DFT results

MACE-MPA-0+D3(BJ) (machine-learned potential) predicts that Y<sub>2</sub>TaNbO<sub>8</sub> [P2] has a lowest optical phonon at the zone centre (negative if imaginary) of 122.0 cm⁻¹.
PET-OMat-S (machine-learned potential) gives Zr<sub>2</sub>Pt<sub>2</sub>GaAl [P-6m2] a lowest optical phonon at the zone centre (negative if imaginary) of 34.18 cm⁻¹.
GGA-PBEsol gives AlIn2N3 [Cmc21] a lowest optical phonon at the zone centre (negative if imaginary) of 100.9 cm⁻¹.
MACE-MPA-0 (machine-learned potential) gives CrFe<sub>3</sub> [Pmmn] a lowest optical phonon at the zone centre (negative if imaginary) of 85.39 cm⁻¹.
rVV10 gives C6H3I3 [P212121] (at 1.5 GPa) a lowest optical phonon at the zone centre (negative if imaginary) of 25.96 cm⁻¹.
r2SCAN+D3(BJ)-ATM predicts that Sn<sub>2</sub>ZrO<sub>4</sub> [P4<sub>2</sub>/mbc] has a lowest optical phonon at the zone centre (negative if imaginary) of 50.62 cm⁻¹, a mean electronic relative permittivity of 5.072 and a long-wavelength refractive index (mean over directions) of 2.252.
MACE-MPA-0 (machine-learned potential) gives Sc<sub>4</sub>IrCoNi<sub>2</sub> [R-3m] a lowest optical phonon at the zone centre (negative if imaginary) of 96.37 cm⁻¹.
GGA-PBEsol gives Y<sub>2</sub>Sc<sub>2</sub>BiS<sub>3</sub> [Cmmm] a lowest optical phonon at the zone centre (negative if imaginary) of 75.74 cm⁻¹.
PBEsol+D3(BJ) gives SrAgTeBr [P4/nmm] a lowest optical phonon at the zone centre (negative if imaginary) of 25.49 cm⁻¹.
PET-OMat-S (machine-learned potential) predicts that Fe<sub>3</sub>Ni<sub>4</sub>Si [I4/mmm] has a lowest optical phonon at the zone centre (negative if imaginary) of 136.3 cm⁻¹.
GGA-PBEsol predicts that FeCo4Mn [P6/mmm] has a lowest optical phonon at the zone centre (negative if imaginary) of -99.03 cm⁻¹.
SevenNet-l3i5 (machine-learned potential) predicts that Cr<sub>4</sub>ZrSe<sub>8</sub> [P-3m1] has a lowest optical phonon at the zone centre (negative if imaginary) of 52.60 cm⁻¹.
PET-MAD-S 1.6 (machine-learned potential) gives Sn3Bi2Se6 [P-31m] a lowest optical phonon at the zone centre (negative if imaginary) of -49.98 cm⁻¹.
HSE predicts that Ag<sub>5</sub>Al<sub>2</sub> [I4/mmm] has a lowest optical phonon at the zone centre (negative if imaginary) of 61.28 cm⁻¹.
GGA-PBEsol predicts that SrY2H8 [P4/mmm] has a lowest optical phonon at the zone centre (negative if imaginary) of -1004 cm⁻¹.
PET-OMat-S (machine-learned potential) predicts that Y4Au2ZnGa [R-3m] has a lowest optical phonon at the zone centre (negative if imaginary) of 38.05 cm⁻¹.